{"formula": "clean NiAl(110)", "case": "ordered monolayer of the thiol C11H24OS (R-SH → RS* + ½ H2, R = 11-hydroxyundecyl), 2-molecule cell, 3.46 molecules/nm²", "xc": "r2SCAN+rVV10 on rev-vdW-DF2 geometries", "remark": "this kind of calculation missed its lab check; such changes were mostly too negative", "work function change upon coating [eV]": -1.62}
{"formula": "iridium(IV) oxide", "sg": "P4₂/mnm", "case": "silicon diffusion by exchange with a vacancy, on the Ir sublattice, in a pair with one Ir vacancy", "xc": "RPBE on r2SCAN geometries", "remark": "not checked against measurements", "impurity–vacancy binding energy (positive if attractive) [eV]": 0.02}
{"formula": "atomic Si on the ferromagnetic Ni(100) surface", "case": "1.8 Si atoms/nm², most stable site", "xc": "r2SCAN+rVV10 on rescaled rev-vdW-DF2 geometries", "remark": "the same calculation in rev-vdW-DF2 missed its lab check on pure metals", "ΔE_ads(Si) with respect to solid Si, exothermic negative [eV]": -1.24}
{"formula": "CH₃CH₂I* → CH₃CHI* + H*, Ir(111), 2.5 Me-amd nm⁻² precoverage", "case": "1.61 nm² cell, Me-amd: N,N'-dimethylacetamidinate", "xc": "optB88-vdW//rev-vdW-DF2", "remark": "the same calculation in rev-vdW-DF2 missed its lab check on clean surfaces' barriers; the clean surface's cell may differ in width", "difference in gas-referenced transition-state energy between the covered and clean surfaces (covered − clean) [eV]": 0.61}
{"formula": "Si(100)-(2×1), with one H on each dimer atom", "case": "F atom (in C4F5; bonded to C; F-C 1.31 Å; one of 4 alike) of reacted hexafluorobutadiene (split into C4F5 (on Si) and F (on Si)), coverage 0.85 per nm²", "xc": "HSE06 ΔSCF on r2SCAN+rVV10 geometries", "remark": "not checked against measurements; other products may be lower", "core-level F 1s binding-energy shift relative to F bonded to C in gaseous C₄F₆, F-C 1.31 Å [eV]": -1.96}
{"formula": "titanium diboride", "sg": "P6/mmm", "case": "AlB₂ prototype, fully relaxed shear in the (101̄0)[1̄21̄0] slip system", "xc": "GGA-PBEsol", "remark": "the same calculation in r2SCAN missed its lab check", "theoretical shear strength at the first true-stress peak [GPa]": 69.5}
{"formula": "Al(hfac)I2 adsorbed on Al/Cu-terminated θ-CuAl2(101)", "case": "hfac: hexafluoroacetylacetonate", "xc": "detailed balance with unit sticking on r2SCAN+rVV10//rev-vdW-DF2", "remark": "the same calculation in rev-vdW-DF2 missed its lab check on binding energies; some starts fell apart, so it may be short-lived", "log10(kd/s⁻¹) for desorption at 200 °C": -2.9, "log10(kd/s⁻¹) for desorption at 300 °C": 0.9, "log10(kd/s⁻¹) for desorption at 400 °C": 3.5}
{"formula": "CF₄_ads on rhodium (100)", "xc": "detailed balance with unit sticking on r2SCAN+rVV10//rev-vdW-DF2", "remark": "the same calculation in rev-vdW-DF2 missed its lab check on binding energies", "log10(kd/s⁻¹) for desorption at 200 °C": 12.5, "log10(kd/s⁻¹) for desorption at 300 °C": 12.8, "log10(kd/s⁻¹) for desorption at 400 °C": 12.9}